| Formula | Space group | Case | Method | Remark | Result |
|---|---|---|---|---|---|
| hexagonal CrIr₅ (10-10) | P-62m, no. 189 | d_slab = 12.2 Å | DFT-PBEsol | - | electronic DOS in a window of about ±0.2 eV centered on the Fermi energy 1.250 states/eV per atom |
| cubic V₆MoAl | Pm-3, no. 200 | neutral Mo vacancy (Vac_Mo), 32-atom cell, μ_i = μ_i(pure element) | DFT-HSE06 | doubtful: it includes the strain energy of another functional's geometry | E_form 3.09 eV |
| Pb2STe | R3m | (11-20) surface, 10.6 Å film | HISS | - | E_vac − E_CBM 3.24 eV |
| orthorhombic TaNb₂WSe₈ | Pmm2, no. 25 | neutral Ta self-interstitial (Taᵢ), 24-atom cell, μ_i = μ_i(pure element) | HSE06+D3(BJ) | doubtful: it includes the strain energy of another functional's geometry | E_form -1.14 eV |
| tetragonal MgCu₅O₈ | I-4m2, no. 119 | Ag-on-Cu substitution (Ag_Cu) (4-fold site), 1 of 10 replaced | DFT-HSE06 | not the ground state | electronic DOS in a window of about ±0.4 eV centered on the Fermi energy 0.100 states/eV per atom; spin polarization ratio near the Fermi energy -94.73 %; net spin magnetisation per cell 18 Bohr magnetons; largest on-site spin moment 1.088 Bohr magnetons |
| AlB2-type MgB2 | P6/mmm | Ga substituting for B, 1 in 48 | TM | doubtful: it includes the strain energy of another functional's geometry | substitution energy 2.14 eV |
| Zr2MoCu | P4/mmm | (110) surface, 9.4 Å film | DFT-r2SCAN | - | average nearest-neighbor distance 2.750 Å; height difference between the highest and lowest nuclei in the film 7.071 Å; closest atom–atom distance 2.719 Å |
| orthorhombic ZrCoCuSi₂ | F222, no. 22 | - | DFT-r2SCAN | - | unit-cell edge length a 5.255 Å; length of lattice vector b 5.256 Å; lattice constant c 9.965 Å; density 6.513 g/cm^3; average nearest-neighbor distance 2.402 Å; mean bond length at the Co site for 8-fold coordination 2.456 Å |
| B3 MgTe | - | Zr-on-Mg substitution (Zr_Mg), 1 of 16 replaced | DFT (LDA) | - | net spin magnetisation per cell 1.996 Bohr magnetons; largest on-site spin moment 1.075 Bohr magnetons |
| tetragonal PdZn₃ | I4/mmm, no. 139 | neutral Zn on the Pd site (Zn_Pd), supercell of 36 atoms, under zinc-rich conditions | DFT-r2SCAN | - | E_form 0.05 eV |
| monoclinic ordered InP₀.₈Sb₀.₂ (010) | Cm, no. 8 | d_slab = 8.5 Å | DFT-PBEsol | - | E_surf 0.58 J/m² |
| tetragonal Hf₂TiRh₃ | P4/mmm, no. 123 | - | DFT-r2SCAN | - | electronic DOS in a window of about ±0.2 eV centered on the Fermi energy 0.911 states/eV per atom |
| Sc3AsTe2 | C2/c | neutral Sc vacancy (site 1 of 2), 36-atom cell | r2SCAN+rVV10+SOC | - | electronic DOS in a window of about ±0.4 eV centered on the Fermi energy 0.487 states/eV per atom |
| orthorhombic Zr₂Ti₄VN₇ | Imm2, no. 44 | - | MACE-MPA-0 (machine-learned potential) | - | ΔE_f -1.61 eV atom⁻¹ |
| rhombohedral Au₂SnSb | R-3m, no. 166 | - | r2SCAN+SOC | doubtful: it includes the strain energy of another functional's geometry | ΔE_f -0.05 eV atom⁻¹ |
| monoclinic Lu₂Si₂O₇ | P2₁/c, no. 14 | - | vdW-DF2 | - | electron effective mass 0.48 mₑ |
| tetragonal NiAu₄Zn₃ (110) | P4/mmm, no. 123 | d_slab = 6.6 Å | DFT-HSE06 | doubtful: it includes the strain energy of another functional's geometry | E_surf 0.92 J/m² |
| orthorhombic Pt₆Pd₅Ga (001) | Immm, no. 71 | d_slab = 5.8 Å | DFT-r2SCAN | - | electronic DOS in a window of about ±0.2 eV centered on the Fermi energy 1.258 states/eV per atom |
| monoclinic ZrVSe₄ | P2/m, no. 10 | As-on-Se substitution (As_Se) (next to 1 V and 2 Zr), 25% As-doped | DFT (LDA) | - | electronic DOS in a window of about ±0.4 eV centered on the Fermi energy 0.577 states/eV per atom; net spin magnetisation per cell 0.000 Bohr magnetons; largest on-site spin moment 0.000 Bohr magnetons |
| Cr3Si-type Ti₃Pt | - | W-on-Pt substitution (W_Pt), 1 of 8 replaced | DFT-r2SCAN | - | electronic DOS in a window of about ±0.4 eV centered on the Fermi energy 1.209 states/eV per atom |
| monoclinic Tl₂ReCl₂Br₄ (001) | C2/m, no. 12 | d_slab = 17.7 Å | HLE16 | not the ground state | net magnetization 0.33 μB/atom |
| hexagonal Ba₂SrAg₆ | P6/mmm, no. 191 | - | PET-OMat-S (machine-learned potential) | - | Hill shear modulus 13.65 GPa; polycrystalline Young's modulus (Hill) 35.94 GPa; elastic stiffness constant C11 60.91 GPa; elastic stiffness constant C12 35.67 GPa; elastic stiffness constant C13 22.53 GPa; elastic stiffness constant C33 33.27 GPa |
| rhombohedral InGaAl₂O₆ | R-3, no. 148 | Ti-on-In substitution (Ti_In), 1 of 4 replaced | TASK | - | net spin magnetisation per cell 1 Bohr magnetons; largest on-site spin moment 0.935 Bohr magnetons |
| trigonal LiCo₆Ge₆ | P-31m, no. 162 | Ga-on-Ge substitution (Ga_Ge) (site 3 of 3), 1 of 18 replaced | SevenNet-0 (machine-learned potential) | - | substitution energy 0.00 eV |
| monoclinic Ta₄W₄Mo₃ (110) | C2/m, no. 12 | d_slab = 8.9 Å | HISS | - | electronic DOS in a window of about ±0.2 eV centered on the Fermi energy 0.608 states/eV per atom |
| monoclinic Y₃Sc₂InN₆ | P2/m, no. 10 | neutral Sc on the Y site (Sc_Y) (site 2 of 2), 24-atom simulation cell | MS2 | - | computed width of the largest electronic gap close to E_F 0.754 eV; computed E_gap (HOMO-LUMO) 0.754 eV |
| orthorhombic Zr₆MnAu | Cmmm, no. 65 | - | vdW-DF3-opt2 | - | mean atomic volume 20.0 Å³/atom |
| δ-LiAlO₂ (110) | - | d_slab = 6.9 Å | DFT (LDA) | - | computed bandgap 3.42 eV |
| InSiTe₃ | - | 2D sheet | DFT-r2SCAN | - | ionization potential (IP) 5.51 eV |
| K2NaNbO4 | I-4 | (100) surface, 8.6 Å film | DFT-r2SCAN | - | E_vac − E_CBM 0.96 eV |
| AlBN2 | Imm2 | Zn substituting for B (site 1 of 3), 25% Zn | r2SCAN+D3(BJ) | - | unit-cell edge length a 2.714 Å; length of lattice vector b 23.90 Å; lattice constant c 4.969 Å; average distance from the impurity site to the 3 nearest atoms 1.797 Å; volume change per atom 6.168 % |
| triclinic MnSb₂S₄ | P-1, no. 2 | Cl-on-S substitution (Cl_S) (site 2 of 4), 1 of 16 replaced | DFT (LDA) | not the ground state; doubtful: the moment doesn't fit the electron count, so bands are partly filled on this k-mesh | net spin magnetisation per cell 19.98 Bohr magnetons; largest on-site spin moment 4.623 Bohr magnetons |